First-principles data

| compound | symmetry | case | experiment | method | remark | result |
|---|---|---|---|---|---|---|
| Mn15TcN16 | Im-3m | - | - | r²SCAN | - | net magnetization 0.06 μ_B/atom |
| FeNi11Al4 | I4/mmm | - | - | r²SCAN | - | V/N 11.1 Å³/atom |
| Nb11VSi11B | Pm | - | - | a learned potential, on a structure that the potential relaxed and DFT didn't | - | equilibrium volume V0 from ML force field relaxation only (no DFT relaxation) 14.73 Å³/atom; E_f (MLIP energy and geometry, not DFT-relaxed) -0.557 eV atom⁻¹; MLIP energy above competing phases (MLIP-relaxed structure, no DFT relaxation) 105 meV per atom |
| Sr2HfGeO6 | I4/m | - | - | r2SCAN, averaged at 300 K, over all directions | - | direction-averaged hole mass 1.82 m_0 |
| vanadium oxysulfate | Cc | (001) facet | - | r2SCAN+U+rVV10 | may be polar | surface energy σ 0.79 J m-2 |
| NiAl2GeO6 | R3 | - | - | r2SCAN+U | the magnetic order is undecided | maximum on-site magnetic moment 1.68 μ_B; volume magnetization μ0M 0.26 T; energetic preference for ferromagnetism over the lowest-lying alternative ordering -0.2 meV per magnetic atom |
| rubidium orthovanadate | Pnma | H interstitial (H_i) | - | the study of a defect (r2SCAN, against HSE06's band edges) | - | defect formation energy for a midgap Fermi level, minimized over the allowed atomic chemical potentials 0.77 eV |
| Ru32Cu8C | P-3m1 | without spin polarization | - | r²SCAN | - | V/N 13.1 Å³/atom |
| Pt15RuAsS15 | P1 | - | - | r²SCAN | - | G-modulus 51 GPa; E 136 GPa |
| La4FeGa3O12 | R-3c | - | - | r2SCAN+U | - | E_f -3.00 eV atom⁻¹ |
| W3BeB3 | Cmcm | (130) facet | - | r²SCAN | - | surface energy σ 2.61 J m-2 |
| AcRu2Ge2 | I4/mmm | pair: Ge Ru | - | PET-MAD, in a cluster expansion on structures that the potential relaxed and DFT didn't | - | anti-site defect concentration at T = 1000 K (MLIP-trained CE) 0.0 %; chemical ordering energy from a cluster expansion fitted to a machine-learning potential 389 meV per atom |
| Sc5Ti2Al13 | P4/mmm | (100) facet | - | r²SCAN | - | surface energy σ 1.41 J m-2 |
| spinel zinc gallium oxide | Fd-3m | - | density = 6.1544 g/cm³ | r²SCAN | - | volumetric mass density 6.18 g/cm3; decomposition energy ΔEd (compound minus competing phases) -54 meV per atom; cohesive energy (E_coh) 4.66 eV atom⁻¹ |
| MgZr2Cu2 | P4/mbm | (210) facet | - | r²SCAN | - | E_vac − EF 3.62 eV |
| LaV15F48 | R-3 | - | - | HSE | - | E_f -3.42 eV atom⁻¹ |
| Mg8MnMo15O32 | P-1 | - | - | r2SCAN+U | - | E_f -2.25 eV atom⁻¹ |
| Pd12Ag6Tl | R-3 | interstitial B | - | r²SCAN | - | binding energy (BE) of one additional B atom 1.59 eV; relaxation volume Ω_rel of an interstitial boron atom 8.6 Å3; Δμ_tot of the cell upon incorporation of a single B atom 0.00 μ_B |
| LaMoN3 | R-3c | - | - | r²SCAN | - | volumetric mass density 7.28 g/cm3; cohesive energy (E_coh) 5.81 eV atom⁻¹; DOS at EF 0.232 per eV per atom |
| PbSn(PO4)2 | P21/c | - | - | r2SCAN+rVV10 | - | V/N 13.0 Å³/atom |
| Li5InTe3 | P-3m1 | - | - | r2SCAN+rVV10 | - | volumetric mass density 3.94 g/cm3; decomposition energy ΔEd (compound minus competing phases) 35 meV per atom; cohesive energy (E_coh) 3.02 eV atom⁻¹ |
| ScTaMnCo3 | R3m | - | - | the RPA on formation and cohesion (on r2SCAN's orbitals) | - | E_coh (RPA) 4.69 eV atom⁻¹ |
| Na2MgSbI | P4/nmm | - | - | optB86b-vdW | - | calculated band gap 1.32 eV |
| Mg4CrZn5Sn6As16 | P-4 | - | - | r2SCAN+rVV10 | - | calculated band gap 0.00 eV |